First-principles data

We ran PW6B95-D3(BJ)//ωB97X-D3(BJ) (ωB97X-V for some structures) on the reactant complex of the gas-phase oxidative addition Ru(PhEt) + HBr → RuH(PhEt)Br (triplet; PhEt: ethylbenzene) (remark: not checked against measurements) and found that its ΔH_298 with respect to the isolated reactants is -54.4 kJ/mol.
We ran RPBE ΔSCF on r2SCAN+rVV10 geometries on a C atom (bonded to 3 H and C; one of 4 alike) of intact adsorbed Si(OEt)4 on bare TiN(100) (coverage 0.86 per nm²) (remark: its lab check passed, but had no case like this; the hole is probably overscreened in this small cell) and found that its C 1s BE (vs. EF, one-point calibration to experiment) is 286.12 eV.
When the gas-phase ion-pair formation e⁻ + SeH(NHtBu) → Se(NHtBu)⁺ + H⁻ + e⁻ is calculated with CCSD(T)//ωB97X-D3(BJ) (remark: not checked against measurements), the minimum energy thermochemically required for the reaction at 0 K is 9.68 eV.
When NbAl3 in I4/mmm (D022 structure, under a constant hydrostatic tension of 2 GPa, in tension along [100], other stresses relaxed, stress and strain counted from the hydrostatic state) is calculated with GGA-PBEsol (remark: past the first instability in r2SCAN), the true stress at 15% elongation is 20.9 GPa, the true stress at 15.6% elongation is 20.4 GPa, the true stress at 16.2% elongation is 19.5 GPa and the true stress at 17.5% elongation is 2.26 GPa.
When Se substituting for Si at the Lomer dislocation in Si in Fd-3m, No. 227 (Burgers vector 1/2⟨110⟩, line along ⟨110⟩, glide plane (001), core structure: 5/7 ring, one defect per 15.4 Å of line) is calculated with HSE06 on r2SCAN geometries (remark: the same calculation in r2SCAN missed its lab check; may be much too strong, as the cell's other dislocations add to the shear; the crystal between the cell's cores is strongly sheared), the defect–dislocation interaction energy, attraction counted as positive, Fermi energy 0.23 eV above the valence band edge is 0.64 eV and the defect–dislocation interaction energy, attraction counted as positive, Fermi energy 0.93 eV above the valence band edge is 1.17 eV.
We ran binary-encounter-Bethe (BEB) theory on G0W0 levels//ωB97X-D3(BJ) on gaseous GaMe2Br (name: bromodimethylgallium) (remark: not checked against measurements) and found that its total electron ionization cross section at 70 eV is 13.8 Å², its total electron ionization cross section at 100 eV is 13.3 Å², its total electron ionization cross section at 200 eV is 10.4 Å², its total electron ionization cross section at 500 eV is 6.24 Å² and its total electron ionization cross section at 1000 eV is 3.85 Å².
When one additional O atom incorporated in an amorphous W50Si20N30 matrix (in one cell, at the most stable site, with nearby atoms Si 1.65, W 2.00, W 2.15 Å away, without zero-point energy) is calculated with RPBE on rescaled r2SCAN geometries (remark: not checked against measurements; a learned potential made the glass), the solution energy Es per dissolved atom at the energetically preferred site, from O2 gas (spin S = 1) is -2.67 eV.
When K diffusing by the vacancy mechanism in RuTi in Pm-3m, No. 221 (Ti sublattice, paired with V_Ti, rich limits at the elemental references or the onset of spontaneous vacancy formation, other compounds not considered) is calculated with PBEsol on r2SCAN geometries (remark: the same calculation in r2SCAN missed its lab check; may not be converged with the cell's size; an upper bound; diffusion in real samples may be far faster), the activation energy of diffusion with equilibrium vacancies, Ru-rich is 4.84 eV and the activation energy of diffusion with equilibrium vacancies, Ti-rich is 6.35 eV.